rev-vdW-DF2 predicts that rhombohedral BiAlO3 (R3c) has a density of 8.44 g/cm^3 and an E_compound − E_competing phases of 25 meV atom⁻¹. When it is measured, the density is 8.201 g/cm³ (perovskite, from unit-cell volume). r2SCAN predicts that nickel monoboride (Pbca, #61) has a density of 7.17 g/cm^3, an E_compound − E_competing phases of 188 meV atom⁻¹, a cohesive energy (E_coh) of 5.48 eV per atom and a density of states at the Fermi level of 0.41 per eV per atom. Measurements on NiB (orthorhombic, Cmcm) find a density of 7.17 g/cm³ (theoretical density from lattice).